substrate-free Hf0.5Zr0.5O2 film 8 cation layers thick, cut parallel to the (110) plane of the monoclinic P21/c crystal, Hf and Zr alternating plane by plane, 2 surface O swapped for 2 F apiece on each side of a cell of area 38 Å²; r²SCAN+rVV10 (remark: not checked against measurements); layer-averaged bond length for cation layer 7 (layer 1 at the face with the higher vacuum level): 2.126 Å; layer-averaged bond length for cation layer 8 (layer 1 at the face with the higher vacuum level): 2.050 Å
a free-standing (101) film of 8 cation layers cut from polar orthorhombic (Pca21) ZrO2, polar axis c, with 3 HF taken up on each face per 37 Å² cell; r²SCAN+rVV10 (remark: not checked against measurements; it may have no barrier to the lower form; only metastable); mean cation–anion bond length in cation layer 7 (numbered from the positively polarized face): 2.156 Å; mean cation–anion bond length in cation layer 8 (numbered from the positively polarized face): 2.085 Å
unsupported 8-cation-layer HfO2 (100) slab cleaved from the tetragonal P42/nmc phase, hkl for a 3.6 × 3.6 × 5.2 Å cell, 3 O_ads (peroxo) per 37 Å² cell per side; r²SCAN+rVV10 (remark: not checked against measurements; it may have no barrier to the lower form; only metastable); layer-averaged bond length for cation layer 7 (layer 1 at the face with the higher vacuum level): 2.129 Å; layer-averaged bond length for cation layer 8 (layer 1 at the face with the higher vacuum level): 2.135 Å